First-principles data

Formula  Space group  System  Theory  Remark  Formation energy [eV]
Hf2Sn2S5Te3  Cm  neutral tellurium vacancy defect (4-fold site), 36-atom cell, μ_i = μ_i(pure element)  HSE06  doubtful: it includes the strain energy of another functional's geometry  0.19
In2TeSe  R-3m  neutral indium vacancy defect, 28-atom cell, μ_i = μ_i(pure element)  r2SCAN  -  0.02